Simulation summary

PBEsol predicts that Pd$_3$Li (Cmmm, orthorhombic) has a density of 9.70 g/cm³ and a states at Fermi level of 0.95 per eV per atom.
r2SCAN+U+rVV10 gives MnWBr4 (C2) a volume of 29 Å³ per atom.
PBE predicts that Mg$_6$Tb (R$\bar{3}$m, rhombohedral) has a formation energy of 0.0 eV per atom.
PBE predicts that H$_2$Si$_3$O$_5$ (I$\bar{4}$, tetragonal) has a density of 1.09 g/cm³, an energy above competing phases of 28 meV/atom and a cohesive energy of 5.44 eV/atom.
r²SCAN gives chalcopyrite-type zinc silicon phosphide a volume of 19 Å³ per atom.
r²SCAN gives CrAlO$_4$H$_2$ (P$\bar{3}$m1, trigonal) a largest atomic moment of 2.37 μB, a magnetisation of 0.00 T and a lead of parallel spins over the best other order of -52 meV per magnetic atom.
r²SCAN gives PdSrTeF (P4/nmm, tetragonal) a density of 6.67 g/cm³, an energy above competing phases of 117 meV/atom, a cohesive energy of 4.37 eV/atom and a states at Fermi level of 0.82 per eV per atom.
PBEsol gives SnRhCaLi (F$\bar{4}$3m, cubic) a density of 6.12 g/cm³ and a states at Fermi level of 0.69 per eV per atom.